{"formula": "W3MoS4O4", "sg": "Pm, monoclinic", "xc": "r²SCAN+D3(BJ)", "formation energy from the elements [eV/atom]": -1.5}
{"formula": "stannane", "sg": "I-43m, cubic", "xc": "DD-RSH-CAM", "theoretical minimum direct band gap [eV]": 9.044}
{"formula": "CuInSiS4", "sg": "I-4, tetragonal", "case": "(001) in-plane biaxial strain of -1%", "xc": "r²SCAN", "elastic strain energy [meV/atom]": 0.605, "average in-plane normal stress (+ tensile, − compressive) [GPa]": -0.461}
{"formula": "Sn4PbS2Se3", "sg": "Imm2", "case": "at 1 GPa", "xc": "PET-OMat-S (machine-learned potential)", "lowest zone-center optical phonon frequency (negative if imaginary) [cm^-1]": -71.31}